{"formula": "hexagonal Ca₂RhZn₃", "sg": "P6₃/mmc", "xc": "r2SCAN meta-GGA", "color coordinate L*": 82, "a* value": -1, "colour coordinate b*": 2, "colour coordinate C* (CIELAB)": 2}
{"formula": "tetragonal BaCaOSb₂Sr₂", "sg": "I4mm", "xc": "r2SCAN+rVV10", "energy spacing of the two uppermost valence bands [eV]": 0.00}